First-principles data

Calculations on polar orthorhombic (Pca21) Hf0.5Zr0.5O2 ((001) film at -3% biaxial strain, one quasi-random Hf16Zr16O64 cell, single domain, axis 1 the long one and 3 along the polarization as counted from fluorite) with r2SCAN+rVV10 (remark: functionals disagree widely) yield a clamped-ion piezoelectric constant e33 of 0.70 C/m² and an internal-strain part of the piezoelectric constant e33 of -1.25 C/m².
With r2SCAN+rVV10, we obtain for wurtzite-structure AlN containing 8.33 at.% gallium and 8.33 at.% lutetium relative to total cations (stress-free, one quasi-random Al40Ga4Lu4N48 cell, single domain) a clamped-ion piezoelectric constant e33 of -0.50 C/m², an internal-strain part of the piezoelectric constant e33 of 2.05 C/m² and a clamped-ion elastic constant C33 of 443 GPa.
Calculations on wurtzite-structure AlN containing 16.7 at.% zinc and 16.7 at.% germanium relative to total cations (stress-free, one quasi-random Al32Zn8Ge8N48 cell, single domain) with r2SCAN+rVV10 yield a clamped-ion piezoelectric constant e33 of -0.59 C/m², an internal-strain part of the piezoelectric constant e33 of 1.71 C/m² and a clamped-ion elastic constant C33 of 472 GPa.
Calculations on Hf0.5Zr0.5O2:Sm (Pca2₁, 18.8% cation-site substitution, 4.69% of O sites vacant for charge balance) (stress-free, one quasi-random Hf13Zr13Sm6O61 cell, single domain, axis 1 the long one and 3 along the polarization as counted from fluorite) with r2SCAN+rVV10 (remark: the polar phase is strongly distorted; a more distorted form of the stress-free polar phase is lower) yield a clamped-ion piezoelectric constant e33 of 0.40 C/m², an internal-strain part of the piezoelectric constant e33 of -1.02 C/m² and a clamped-ion elastic constant C33 of 410 GPa.
Calculations on wurtzite-structure AlN containing 16.7 at.% magnesium and 8.33 at.% tantalum relative to total cations ((0001) film at -3% biaxial strain, one quasi-random Al36Mg8Ta4N48 cell, single domain) with r2SCAN+rVV10 yield a clamped-ion piezoelectric constant e33 of -0.61 C/m², an internal-strain part of the piezoelectric constant e33 of 1.75 C/m² and a clamped-ion elastic constant C33 of 485 GPa.
With r2SCAN+rVV10, we obtain for wurtzite Al0.75Sc0.25N with Ga on 50% of the cation sites (stress-free, one quasi-random Ga24Sc12Al12N48 cell, single domain) a clamped-ion piezoelectric constant e33 of -0.77 C/m², an internal-strain part of the piezoelectric constant e33 of 2.46 C/m² and a clamped-ion elastic constant C33 of 388 GPa.
Calculations on polar orthorhombic (Pca21) ZrO2 ((001) film at -2% biaxial strain, single domain, axis 1 the long one and 3 along the polarization as counted from fluorite) with r2SCAN+rVV10 yield a clamped-ion piezoelectric constant e33 of 0.70 C/m², an internal-strain part of the piezoelectric constant e33 of -1.68 C/m² and a clamped-ion elastic constant C33 of 436 GPa.
With r2SCAN+rVV10, we obtain for Er-doped wurtzite AlN with Er on 41.7% of cation sites (stress-free, one quasi-random Al28Er20N48 cell, single domain) a clamped-ion piezoelectric constant e33 of -0.51 C/m², an internal-strain part of the piezoelectric constant e33 of 2.74 C/m² and a clamped-ion elastic constant C33 of 339 GPa.
Calculations on wurtzite-structure AlN containing 8.33 at.% magnesium and 8.33 at.% hafnium relative to total cations ((0001) film at +1% biaxial strain, one quasi-random Al40Mg4Hf4N48 cell, single domain) with r2SCAN+rVV10 yield a clamped-ion piezoelectric constant e33 of -0.38 C/m², an internal-strain part of the piezoelectric constant e33 of 2.53 C/m² and a clamped-ion elastic constant C33 of 414 GPa.
With r2SCAN+rVV10, we obtain for ferroelectric orthorhombic (Pca2_1) Hf0.75Zr0.25O2 with 4.69% uncompensated oxygen vacancies (per O site) (stress-free, one quasi-random Hf24Zr8O61 cell, single domain, axis 1 the long one and 3 along the polarization as counted from fluorite) a clamped-ion piezoelectric constant e33 of 0.62 C/m², an internal-strain part of the piezoelectric constant e33 of -2.38 C/m² and a clamped-ion elastic constant C33 of 427 GPa.
With r2SCAN+rVV10, we obtain for Ga-doped wurtzite Al0.75Sc0.25N with Ga on 8.33% of cation sites ((0001) film at -3% biaxial strain, one quasi-random Al32Sc12Ga4N48 cell, single domain) a clamped-ion piezoelectric constant e33 of -0.73 C/m², an internal-strain part of the piezoelectric constant e33 of 2.02 C/m² and a clamped-ion elastic constant C33 of 440 GPa.
Calculations on Y-doped wurtzite AlN with Y on 8.33% of cation sites ((0001) film at -1% biaxial strain, one quasi-random Al44Y4N48 cell, single domain) with r2SCAN+rVV10 yield a clamped-ion piezoelectric constant e33 of -0.52 C/m², an internal-strain part of the piezoelectric constant e33 of 2.03 C/m² and a clamped-ion elastic constant C33 of 454 GPa.